Simulation summary

HSE06 hybrid DFT gives TlCu3S2 (space group P63/mmc) a net magnetic moment of 0.00 μB per atom.